{"compound": "monoclinic HfO₂", "space_group": "P2₁/c, monoclinic", "system": "S atom occupying an O lattice site adjacent to a Sr atom occupying a Hf lattice site, charge +1, spin 1/2, on the O site with 3 Hf at a mean 2.08 Å, about C1 symmetry, nucleus: Hf with 6 O at 2.02 to 2.21 Å and 1 S at 2.49 Å, 2.49 Å from the atom with the most spin", "method": "DD-PBE0 on HSE06 geometries", "remark": "this charge is never the stable one; the isotropic part lacks core polarization", "¹⁷⁷Hf isotropic hyperfine parameter a_iso [MHz]": -11.5, "axial part (A∥ − A_iso)/2 of the ¹⁷⁷Hf hyperfine tensor [MHz]": -0.79}